When an O atom (bonded to 4 In; 3.24 Å from the defect) at an O vacancy (charge +2; the missing O was bonded to 4 In; nearest metals In at 2.2 Å, In at 2.4 Å, In at 2.5 Å, In at 2.7 Å and In at 3.6 Å) in non-crystalline In–Ga–Zn oxide with [In]:[Ga]:[Zn] = 4:1:1 is calculated with HSE06 on r2SCAN geometries (remark: such values missed their lab check; a learned potential made the glass), the ¹⁷O quadrupolar coupling constant C_Q is -2.62 MHz.

When ruthenium at the aluminum position in sapphire (aluminum(III) oxide) (charge +1, spin 1, about C1 symmetry, nucleus: Al with 6 O at 1.83 to 2.00 Å, 2.85 Å from the atom with the most spin) is calculated with HSE (remark: the isotropic part lacks core polarization), the smallest-magnitude principal value of the ²⁷Al hyperfine tensor is 3.61 MHz, the intermediate-magnitude principal value of the ²⁷Al hyperfine tensor is 3.69 MHz and the largest-magnitude principal value of the ²⁷Al hyperfine tensor is 6.42 MHz.

When an O atom (bonded to 4 Zn; 2.84 Å from the defect) at an O vacancy (charge +2; the missing O was bonded to 1 In and 3 Zn; nearest metals Zn at 2.4 Å, Zn at 2.5 Å, Zn at 2.7 Å, Zn at 3.1 Å and In at 3.1 Å) in a-InZnO (In:Zn = 1:5) is calculated with HSE06 on r2SCAN geometries (remark: such values missed their lab check; a learned potential made the glass; includes a lasting rearrangement of the glass), the ¹⁷O quadrupolar coupling constant C_Q is -2.77 MHz.

We ran RPBE on one Co atom adsorbed on two Cu monolayers grown pseudomorphically on Ru(0001) (remark: the same calculation in r2SCAN+rVV10 missed its lab check on metal adatoms; the added element's arrangement is assumed) and found that its adsorption energy relative to the free atom (negative = bound) is -2.342 eV.